tetragonal MnCsP (P4/nmm) / hybrid DFT (HSE06) / high-frequency dielectric constant: 6.98 / real part of the refractive index: 2.64 / n_max − n_min: 0.403 / optical reflectivity at photon energies below Eg: 0.203 / electronic polarizability: 12.5 Å³ per formula unit
Sn2MoF8 (P-1) / r²SCAN+U+rVV10 / vibrational free energy at 50 K: 44 meV atom⁻¹ / vibrational free energy at 100 K: 40 meV atom⁻¹ / vibrational free energy at 200 K: 23 meV atom⁻¹ / vibrational free energy at 298 K: -3 meV atom⁻¹ / vibrational free energy at 600 K: -124 meV atom⁻¹ / vibrational free energy at 1000 K: -343 meV atom⁻¹
trigonal Bi2Mg2Ba (P-3m1) / r²SCAN+rVV10 / average self-force constant of Ba: 56 N/m / average self-force constant of Mg: 58 N/m / average self-force constant of Bi: 83 N/m
SrAuF4 (I4/mcm) / DFT (r2SCAN) / rms thermal displacement of Sr atoms parallel to c at 298 K: 0.099 angstrom / u_rms,⊥c(Sr, 298 K): 0.093 angstrom / rms thermal displacement of Au atoms parallel to c at 298 K: 0.084 angstrom / u_rms,⊥c(Au, 298 K): 0.097 angstrom / rms thermal displacement of F atoms parallel to c at 298 K: 0.126 angstrom / u_rms,⊥c(F, 298 K): 0.124 angstrom
rhombohedral Tl3SbS3 (R3m) / HSE06 with spin–orbit coupling / intrinsic Seebeck coefficient at 900 K with DOS scattering: -584 μV/K
orthorhombic NiB4O7 (Cmcm) / r²SCAN+U / maximum phonon wavenumber: 1320 cm-1 / ωLO,max at Γ: 1320 cm-1 / mean phonon frequency: 663 cm-1 / Debye temperature from the first moment of the phonon density of states: 1271 K / widest gap in the phonon density of states: 0 cm-1 / zero-point energy correction: 123.2 meV atom⁻¹
monoclinic La2P3N7 (C2/c), at 600 K / DFT (r2SCAN) / phonon frequency below which 50% of the heat is carried: 76 cm-1 / phonon frequency below which 90% of the heat is carried: 468 cm-1
orthorhombic La2SrO4 (Cmcm), n-type conduction / HSE06 with spin–orbit coupling / maximum S²σ/τ at room temperature: 4.4 ×10¹⁰ W/(m K² s) / maximum S²σ/τ at 600 K: 12 ×10¹⁰ W/(m K² s) / maximum S²σ/τ at 900 K: 21 ×10¹⁰ W/(m K² s)
trigonal GeSi3O8 (P3221), n-type conduction / r²SCAN with spin–orbit coupling / Seebeck coefficient S at T = 600 K and doping concentration 1e+18 cm⁻³: -506 μV/K / Seebeck coefficient S at T = 600 K and doping concentration 1e+19 cm⁻³: -310 μV/K / Seebeck coefficient S at T = 600 K and doping concentration 1e+20 cm⁻³: -134 μV/K
pyrochlore Hf2Gd2O7 / r²SCAN and HSE06 / frequency ω of the strongest infrared-active mode: 290 cm-1 / maximum IR mode intensity: 6601 km/mol / total IR intensity: 11436 km/mol / highest LO frequency of the IR-active modes: 681 cm-1
orthorhombic HgMgTe2 (Pmn21), at 300 K / r²SCAN+rVV10 / lattice thermal conductivity κL: 0.84 W/(m·K) / lattice thermal conductivity κl in the absence of isotopic disorder: 0.85 W/(m·K) / lattice thermal conductivity at a crystallite size of 100 nm: 0.57 W/(m·K) / lattice thermal diffusivity: 0.72 mm²/s / ρc_v: 1.17 MJ/(m³ K) / heat-capacity-weighted phonon–phonon linewidth in per cent of frequency: 5.2
skutterudite IrSb3 / DFT (r2SCAN) / effective LO phonon energy ħω_LO: 21 meV